Within HSE06, a Ga vacancy plus added H near the amorphous HfO2/amorphous InGa3Zn2O8 interface (a-InGa3Zn2O8 side of interface 1, d = 3.0 Å) (remark: one site in one model; the defect moves or rebonds away from this site; includes a wider rearrangement of the stack; the passivant doesn't stay bonded at the defect; an unsure charge correction; not checked against measurements) is found to have an E_b (positive if bound) vs. interstitial H 4.9 Å into amorphous InGa3Zn2O8, E_F at the valence band maximum of amorphous InGa3Zn2O8 of 0.07 eV.